Calculated properties

[r²SCAN+rVV10] unsupported 8-cation-layer (011) slab cleaved from ferroelectric o-Hf0.5Zr0.5O2 (Pca21), [001] polar axis, Hf and Zr on alternating atomic planes, HCl adsorbed on both surfaces at 3 per 37 Å² each (remark: not checked against measurements; it may have no barrier to the lower form; only metastable): mean bond length of OH bound to 3 cations (at the polarization's positive face) = 2.20 Å, mean Bader charge of OH bound to 3 cations (at the polarization's positive face) = -0.68 e, mean Bader charge of H2O bound to no cations (at the polarization's positive face) = 0.05 e
[r²SCAN+rVV10] m-ZrO2 (110) slab in vacuum (P21/c, 8 cation layers), each surface carrying 3 added HF per 39 Å² (remark: not checked against measurements): mean bond length of OH bound to 3 cations (at the surface) = 2.29 Å, mean Bader charge of OH bound to 3 cations (at the surface) = -0.69 e, mean bond length of H2O bound to 1 cation (at the surface) = 2.23 Å, mean Bader charge of H2O bound to 1 cation (at the surface) = 0.05 e
[r²SCAN+rVV10] unsupported 8-cation-layer (011) slab cleaved from ferroelectric o-HfO2 (Pca21), c as the polar axis, uptake of 3 HCl per surface in a 37 Å² cell (remark: not checked against measurements; it may have no barrier to the lower form; only metastable): mean bond length of OH bound to 3 cations (at the polarization's negative face) = 2.28 Å, mean Bader charge of OH bound to 3 cations (at the polarization's negative face) = -0.69 e, mean bond length of H2O bound to 1 cation (at the polarization's negative face) = 2.23 Å, mean Bader charge of H2O bound to 1 cation (at the polarization's negative face) = 0.03 e
[r²SCAN+rVV10] a free-standing (01-12) film of 8 cation layers cut from α (corundum, R-3c) Al2O3, indexed on a 4.8 × 4.8 × 13.0 Å cell, with 1 HCl taken up on each face per 24 Å² cell (remark: not checked against measurements): mean bond length of OH bound to 3 cations (at the surface) = 1.95 Å, mean Bader charge of OH bound to 3 cations (at the surface) = -0.90 e